harmonic transition-state theory on rev-vdW-DF2 gives the reaction cyclo[C(CHCH)CHCHCHCHCH]* + O* → cyclo[C(CHC)CHCHCHCHCH]* + OH* on Ru(10-15) (remark: this method missed its lab check on barriers) a log10(kf/s⁻¹) at 200 °C, per site at unit coverages of 0.9, a log10(kf/s⁻¹) at 300 °C, per site at unit coverages of 3.0, a log10(kf/s⁻¹) at 400 °C, per site at unit coverages of 4.5 and a log10 of the reverse reaction rate per site in s⁻¹ at unit coverages and 300 °C of 1.4.
harmonic transition-state theory on RPBE//rev-vdW-DF2 gives the surface reaction [Mo(CH3C(O)CC(CH3)O)(acac)]_ad → [Mo(acac)]_ad + [CH3C(O)CC(CH3)O]_ad on the (110) facet of Mo (acac: acetylacetonate) (remark: the barrier may be too low, as DFT didn't follow the whole path; the barrier may be far too high, as the path may not begin at the reactant's lowest pose; DFT didn't follow the whole path) a base-10 logarithm of the forward reaction rate constant in s⁻¹ at 200 °C of -3.4, a base-10 logarithm of the forward reaction rate constant in s⁻¹ at 300 °C of -0.5, a base-10 logarithm of the forward reaction rate constant in s⁻¹ at 400 °C of 1.6 and a log10 of the reverse reaction rate per site in s⁻¹ at unit coverages and 300 °C of -3.1.